At the rev-vdW-DF2 level, SiH2CH3 adsorbed on Ru/Si-terminated CsCl-type RuSi(110) precovered with 6.2 CO per nm² (slab area 0.97 × 10⁻¹⁴ cm² per cell) shows a shortest Si–Ru bond length between adsorbate and surface of 2.42 angstrom, a nearest-neighbor distance from adsorbate Si to surface Si of 2.86 angstrom, a shortest H–Ru bond length between adsorbate and surface of 1.78 angstrom, a C-H bond length of the adsorbed species of 1.10 angstrom, a C-Si bond length of the adsorbed species of 1.88 angstrom and a longest Si–H bond in the adsorbed species of 1.67 angstrom.